Computed values

1. triclinic V₆O₅F₁₉ (space group P1): r2SCAN+U+rVV10 volume 11.9 Å³/atom